Calculated properties

r2SCAN predicts that CsKAl2Cl8 (space group R-3) has a non-SOC r2SCAN band gap of 6.34 eV.

r2SCAN predicts that HgCaBr2 (space group No. 166) has a non-SOC r2SCAN band gap of 3.53 eV.

r2SCAN predicts that C14H15NO2 (space group No. 2) has a non-SOC r2SCAN band gap of 3.01 eV.

r2SCAN gives NH4B6PO10(OH)4·H2O (space group P-1) a non-SOC r2SCAN band gap of 6.61 eV.

r2SCAN gives SrSn2F6 (space group C2/c) a non-SOC r2SCAN band gap of 3.89 eV.

r2SCAN gives Ru2VNbSb2 (space group No. 6) a non-SOC r2SCAN band gap of 0.40 eV.

r2SCAN gives perovskite strontium hafnium sulfide a non-SOC r2SCAN band gap of 1.82 eV.

r2SCAN predicts that Ta2Ba2O7 (space group No. 63) has a non-SOC r2SCAN band gap of 3.46 eV.

r2SCAN gives B2Br4Cl2 (space group No. 6) a non-SOC r2SCAN band gap of 4.06 eV.

r2SCAN predicts that K2PbZrTe4 (space group P2/m) has a non-SOC r2SCAN band gap of 0.41 eV.

r2SCAN predicts that CeOF2 (space group No. 123) has a non-SOC r2SCAN band gap of 1.98 eV.

r2SCAN predicts that Zn2TeS (space group No. 8) has a non-SOC r2SCAN band gap of 1.62 eV. In the lab, ZnS0.5Te0.5 (alloy) shows a band gap of 2.36 eV.

r2SCAN predicts that C10H12Se4 (space group No. 14) has a non-SOC r2SCAN band gap of 3.13 eV.

r2SCAN gives C16H14N4NiO6S4 (space group P-1) a non-SOC r2SCAN band gap of 1.34 eV.

r2SCAN gives CdTi(PO4)2 (space group C2/m) a non-SOC r2SCAN band gap of 2.59 eV.

r2SCAN predicts that Cs2KMg2Br7 (space group I4/mmm) has a non-SOC r2SCAN band gap of 4.10 eV.